First-principles data

We ran PW91 on the (110) gamma-CuBr surface [F-43m] (7.9 Å film) (remark: doubtful: the cells may differ in a second way, such as a distortion that only some of them made, so their differences needn't come from the stated change) and found that its surface energy is 0.07 J/m².
We ran optB88-vdW on the (100) La3Sc surface [Imm2] (9.0 Å film) (remark: doubtful: it includes the strain energy of another functional's geometry) and found that its surface energy is 0.89 J/m².
In the lab, Al (Fm-3m) shows a mean surface energy of 1.14 J/m² (at 23-32% of melting temperature, possibly oxidized surface, void annealing). When the (0001) dhcp Al surface [P63/mmc] (7.1 Å film) is calculated with LDA (remark: doubtful: it includes the strain energy of another functional's geometry), the surface energy is 0.95 J/m².
We ran SevenNet-0 (machine-learned potential) on the (11-20) MgCd2Te3 surface [P3m1] (4.6 Å film) and found that its surface energy is 0.17 J/m².
When the (11-20) surface of Zn2AsBr [R3m] (8.1 Å film) is calculated with r2SCAN+rVV10, the surface energy is 0.35 J/m².
We ran vdW-DF-cx on the (10-10) ZnO surface (11.4 Å film) (remark: doubtful: it includes the strain energy of another functional's geometry) and found that its surface energy is 1.09 J/m².
When SiC (phase not stated) is measured, the mean surface energy is 2.8 J/m² (ceramic). We ran non-SCC DFTB (tight binding) on the (10-10) SiC surface [P63/mmc] (9.9 Å film) and found that its surface energy is 1.44 J/m².
We ran rev-vdW-DF2 on the (11-20) PbCdSeTe surface [R3m] (4.3 Å film) and found that its surface energy is 0.27 J/m².
We ran PET-OMAD-S (machine-learned potential) on the (11-20) L11 PtPd surface (9.6 Å film) and found that its surface energy is 2.05 J/m².
We ran rev-vdW-DF2 on the (110) RuPdZnPb surface [P4mm] (6.8 Å film) (remark: doubtful: it includes the strain energy of another functional's geometry) and found that its surface energy is 0.87 J/m².
When the (100) MoNi3 surface [Pmmn] (8.5 Å film) is calculated with PW91, the surface energy is 2.43 J/m².
We ran PBE on the (11-20) Pb3C2Ge surface [P3m1] (4.0 Å film) and found that its surface energy is 0.47 J/m².
When the (11-20) In5P3AsSb surface [R3m] (6.5 Å film) is calculated with PET-MAD-S 1.6 (machine-learned potential), the surface energy is 0.64 J/m².
When the (11-20) CoNiSi4 surface [R-3m] (7.6 Å film) is calculated with PBEsol (remark: doubtful: it includes the strain energy of another functional's geometry), the surface energy is 1.80 J/m².
When the (001) MoAlB MAB phase surface [Cmcm] (7.7 Å film) is calculated with MACE-MPA-0 (machine-learned potential), the surface energy is 2.67 J/m².
We ran PBE on the (11-20) YScAl2N4 surface [R-3m] (4.7 Å film) (remark: doubtful: it includes the strain energy of another functional's geometry) and found that its surface energy is 2.36 J/m².
When the (11-20) WC-type MoP surface (8.0 Å film) is calculated with PBE (remark: doubtful: it includes the strain energy of another functional's geometry), the surface energy is 2.45 J/m².
When the (010) Co4SiGe3 surface [Cm] (3.6 Å film) is calculated with PBEsol, the surface energy is 1.87 J/m².
When the (11-20) Ti2CN surface [R-3m] (7.5 Å film) is calculated with MACE-MPA-0 (machine-learned potential), the surface energy is 3.18 J/m².
When the (0001) hcp Lu surface (8.0 Å film) is calculated with PET-MAD-S 1.6 (machine-learned potential), the surface energy is 1.26 J/m².
When the (110) Rh surface (8.0 Å film) is calculated with PBE (remark: doubtful: it includes the strain energy of another functional's geometry), the surface energy is 2.53 J/m².
When LiF (Fm-3m) is measured, the surface energy is 0.34 J/m² (single crystal, solid-vapour). We ran SevenNet-0+D3(BJ) (machine-learned potential) on the (001) surface of LiF [Fm-3m] (17.6 Å film) and found that its surface energy is 0.59 J/m².
When the (100) Ga2Te5 surface [I4/m] (7.9 Å film) is calculated with LDA (remark: doubtful: it includes the strain energy of another functional's geometry), the surface energy is 0.30 J/m².
We ran PBEsol on the (11-20) AgCuAl surface [P3m1] (7.0 Å film) and found that its surface energy is 1.21 J/m².